Computed values

Ba₂Cu₂PSb in P-6m2, -1% biaxial strain parallel to (0001) / PBEsol / average DOS within approximately ±0.2 eV of the Fermi level 0.244 states/eV per atom / average in-plane stress (σxx + σyy)/2 (tensile > 0) -1.401 GPa
rocksalt caesium chloride / PBEsol / static relative permittivity 6.0; vs measured: CsCl (Pm-3m): static permittivity 6.968 (300 K)